Q: What does PET-OMat-S (machine-learned potential) give for Ba₂HfTe₄ (space group I4/mmm, no. 139)?
A: The volume is 38.9 Å³ per atom.

Task: estimate the PBEsol result for Pb₂AlBiO₆ (space group Fm3̄m, no. 225).
Answer: energy of formation -1.49 eV per atom

Task: estimate the PBEsol result for Li₂FeO₃ (space group Cmc2₁, no. 36) (+2% biaxial strain in the (100) plane, other dimensions held).
Answer: largest spin moment on one atom 2.688 μB, energy relative to the unstrained cell 4.034 meV/atom and mean in-plane stress, positive in tension 3.475 GPa

Q: What does GFN1-xTB (tight binding) give for NbWS₄ (space group P3̄m1, no. 164) (-0.75% biaxial strain in the (0001) plane)?
A: The calculated band gap is 0.00 eV.

Q: What does PBE give for KSr₂Ni₈Sn₃ (space group Pnnm, no. 58)?
A: The volume is 19.8 Å³ per atom.

Task: estimate the LDA result for W₃Nb₅ (space group Cmm2, no. 35).
Answer: density of states within about 0.2 eV of the Fermi level 0.900 states/eV per atom

Q: What does MACE-MPA-0 (machine-learned potential) give for L21 NiCo₂Ge?
A: The lowest optical phonon at the zone centre (negative if imaginary) is 175.8 cm⁻¹.

Q: What does r2SCAN give for TaNbMo₂C₂ (space group P3m1, no. 156)?
A: The volume is 13.2 Å³ per atom.